{"compound": "MnNiPdPt", "space_group": "No. 47", "method": "r²SCAN", "logarithmic volume derivative of the magnetic moment": 0.46, "bulk modulus under hydrostatic loading [GPa]": 184}
{"compound": "beta-CeS2", "method": "r²SCAN", "logarithmic volume derivative of the magnetic moment": 0.14, "bulk modulus under hydrostatic loading [GPa]": 69.5}
{"compound": "Fe2VSe4", "space_group": "No. 12", "method": "r²SCAN", "logarithmic volume derivative of the magnetic moment": 0.10}
{"compound": "VWO4", "space_group": "Pbcn", "method": "r²SCAN+U", "logarithmic volume derivative of the magnetic moment": 0.14, "bulk modulus under hydrostatic loading [GPa]": 245}
{"compound": "Ho6CoBi2", "space_group": "No. 189", "method": "r²SCAN+rVV10", "remark": "4f moments left out", "logarithmic volume derivative of the magnetic moment": 0.83, "bulk modulus under hydrostatic loading [GPa]": 62.0}
{"compound": "ordered VSe1.5S0.5", "space_group": "No. 187", "method": "r²SCAN+rVV10", "logarithmic volume derivative of the magnetic moment": 0.40, "bulk modulus under hydrostatic loading [GPa]": 34.9}
{"compound": "Ti6CuGa2", "space_group": "P-62m", "method": "r²SCAN", "logarithmic volume derivative of the magnetic moment": 3.77, "bulk modulus under hydrostatic loading [GPa]": 124}
{"compound": "Ni3Ir7", "space_group": "No. 12", "method": "r²SCAN", "logarithmic volume derivative of the magnetic moment": 2.49, "bulk modulus under hydrostatic loading [GPa]": 311}
{"compound": "HfFeRhSn", "space_group": "No. 216", "method": "r²SCAN", "logarithmic volume derivative of the magnetic moment": 1.70, "bulk modulus under hydrostatic loading [GPa]": 165}
{"compound": "Mn3CrTe4", "space_group": "No. 164", "method": "r²SCAN", "logarithmic volume derivative of the magnetic moment": 0.31, "bulk modulus under hydrostatic loading [GPa]": 54.5}
{"compound": "CeBiOS2", "space_group": "No. 129", "method": "r²SCAN+rVV10", "logarithmic volume derivative of the magnetic moment": 0.67, "bulk modulus under hydrostatic loading [GPa]": 63.7}
{"compound": "V2Mn4Al3", "space_group": "P-3m1", "method": "r²SCAN", "logarithmic volume derivative of the magnetic moment": 1.04, "bulk modulus under hydrostatic loading [GPa]": 103}